Task: estimate the RPBE result for an ordered alloy formed by replacing 1 out of every 8 N atoms with C in AlN in P63mc (wurtzite structure, neutral Al8N7C cell of symmetry Cm, in tension along [0001], other stresses relaxed) (remark: the cell distorts with no load, and only one orientation of that was followed).
Answer: true tensile stress (at 1% tensile strain) 2.92 GPa, true tensile stress (at 2.5% tensile strain) 7.61 GPa, true tensile stress (at 5% tensile strain) 15.4 GPa, true tensile stress (at 7.5% tensile strain) 22.7 GPa, true tensile stress (at 10% tensile strain) 28.7 GPa and true tensile stress (at 12.5% tensile strain) 32.9 GPa

Task: estimate the RPBE result for InP in F-43m (in tension along [100], other stresses relaxed).
Answer: true tensile stress (at 30% tensile strain) 15.8 GPa, true tensile stress (at 32.5% tensile strain) 16.1 GPa, true tensile stress (at 35% tensile strain) 16.2 GPa, true tensile stress (at 37.5% tensile strain) 15.9 GPa and true tensile stress (at 40% tensile strain) 15.4 GPa

Q: What does RPBE give for an ordered alloy formed by replacing 1 out of every 8 Ga atoms with Ge in GaAs in F-43m (cell formula Ga7GeAs8, SG F-43m, charge 0, tensile axis [111], other σij = 0)?
A: The true tensile stress (at 1% tensile strain) is 0.73 GPa, the true tensile stress (at 2.5% tensile strain) is 1.95 GPa, the true tensile stress (at 5% tensile strain) is 3.93 GPa, the true tensile stress (at 7.5% tensile strain) is 5.74 GPa, the true tensile stress (at 10% tensile strain) is 7.19 GPa and the true tensile stress (at 12.5% tensile strain) is 8.21 GPa.

Task: estimate the RPBE result for RuAl in Pm-3m (tensile axis [100], superimposed isotropic tension held at 2 GPa, remaining stresses relaxed, with the hydrostatically expanded crystal as the stress and strain reference).
Answer: true tensile stress (at 15% tensile strain) 20.6 GPa, true tensile stress (at 16.2% tensile strain) 20.5 GPa and true tensile stress (at 17.5% tensile strain) 19.5 GPa

Task: estimate the RPBE result for an ordered alloy formed by replacing 1 out of every 16 Si atoms with Ga in Si in Fd-3m (cell formula Si15Ga, SG F-43m, charge 0, tensile axis [111], other σij = 0).
Answer: true tensile stress (at 15% tensile strain) 16.8 GPa, true tensile stress (at 17.5% tensile strain) 17.6 GPa, true tensile stress (at 18.6% tensile strain) 17.6 GPa, true tensile stress (at 20% tensile strain) 17.6 GPa and true tensile stress (at 22.5% tensile strain) 16.6 GPa

Q: What does GGA-PBEsol give for SiO2 in P3121 (alpha-quartz form, [10-1-1] tensile test, cell otherwise relaxed) (remark: the indices depend on the axes' setting, which may be turned 180° about c from the usual one)?
A: The true tensile stress (at 5% tensile strain) is 3.13 GPa.

Q: What does RPBE give for C in Fd-3m (under a constant hydrostatic tension of 2 GPa, in tension along [100], other stresses relaxed, stress and strain counted from the hydrostatic state)?
A: The true tensile stress (at 30% tensile strain) is 185.3 GPa, the true tensile stress (at 32.5% tensile strain) is 189.0 GPa, the true tensile stress (at 35% tensile strain) is 191.0 GPa, the true tensile stress (at 37.5% tensile strain) is 191.2 GPa, the true tensile stress (at 40% tensile strain) is 188.6 GPa and the true tensile stress (at 42.5% tensile strain) is 184.6 GPa.

Task: estimate the r²SCAN result for TiSi2 in Fddd (C54 structure, b < a < c, uniaxial strain perpendicular to (001), in-plane lattice parameters fixed).
Answer: true tensile stress (at 1.2% tensile strain) 5.02 GPa, true tensile stress (at 3% tensile strain) 11.5 GPa, true tensile stress (at 6% tensile strain) 19.3 GPa and true tensile stress (at 9% tensile strain) 25.0 GPa

Task: estimate the r²SCAN result for Ta in Im-3m (under uniaxial tension along [221], all other stress components relaxed).
Answer: true tensile stress (at 15% tensile strain) 17.4 GPa, true tensile stress (at 17.5% tensile strain) 19.9 GPa and true tensile stress (at 20% tensile strain) 22.1 GPa

Task: estimate the r²SCAN result for Ru in P63/mmc (under uniaxial tension along [0001], all other stress components relaxed) (remark: past the first instability in r2SCAN).
Answer: true tensile stress (at 22.5% tensile strain) 51.3 GPa

Task: estimate the r²SCAN result for GaN in P63mc (wurtzite structure, in tension along [0001], other stresses relaxed).
Answer: true tensile stress (at 1% tensile strain) 3.63 GPa, true tensile stress (at 2.5% tensile strain) 9.09 GPa, true tensile stress (at 5% tensile strain) 17.4 GPa, true tensile stress (at 7.5% tensile strain) 24.9 GPa, true tensile stress (at 10% tensile strain) 30.8 GPa and true tensile stress (at 12.5% tensile strain) 34.2 GPa

Q: What does RPBE give for Fe in Im-3m (under uniaxial tension along [111], all other stress components relaxed) (remark: functionals differ widely for this metal)?
A: The true tensile stress (at 15% tensile strain) is 19.4 GPa, the true tensile stress (at 17.5% tensile strain) is 21.3 GPa, the true tensile stress (at 20% tensile strain) is 22.7 GPa and the true tensile stress (at 22.5% tensile strain) is 23.7 GPa.

Q: What does r²SCAN give for WSi2 in I4/mmm (C11b phase, tensile loading in the [100] direction with the other stresses relaxed, hydrostatic pressure fixed at 4 GPa, stress and strain measured from the hydrostatically loaded state) (remark: past the first instability in r2SCAN)?
A: The true tensile stress (at 15% tensile strain) is 42.2 GPa, the true tensile stress (at 16.2% tensile strain) is 42.2 GPa and the true tensile stress (at 17.5% tensile strain) is 39.5 GPa.

Task: estimate the GGA-PBEsol result for Al in Fm-3m (in tension along [111], other stresses relaxed) (remark: past the first instability in r2SCAN).
Answer: true tensile stress (at 32.5% tensile strain) 11.8 GPa, true tensile stress (at 35% tensile strain) 11.7 GPa and true tensile stress (at 37.5% tensile strain) 11.6 GPa

Task: estimate the GGA-PBEsol result for CoSi2 in Fm-3m (fluorite-type structure, under a constant hydrostatic tension of 2 GPa, in tension along [100], other stresses relaxed, stress and strain counted from the hydrostatic state) (remark: past the first instability in r2SCAN).
Answer: true tensile stress (at 60% tensile strain) 38.9 GPa, true tensile stress (at 62.5% tensile strain) 38.6 GPa and true tensile stress (at 65% tensile strain) 38.2 GPa

Task: estimate the GGA-PBEsol result for Rh in Fm-3m (tensile axis [100], superimposed isotropic tension held at 2 GPa, remaining stresses relaxed, with the hydrostatically expanded crystal as the stress and strain reference) (remark: past the first instability in r2SCAN).
Answer: true tensile stress (at 12.5% tensile strain) 31.3 GPa, true tensile stress (at 15% tensile strain) 33.5 GPa, true tensile stress (at 17.5% tensile strain) 35.0 GPa, true tensile stress (at 20% tensile strain) 36.0 GPa, true tensile stress (at 22.5% tensile strain) 37.0 GPa and true tensile stress (at 25% tensile strain) 37.8 GPa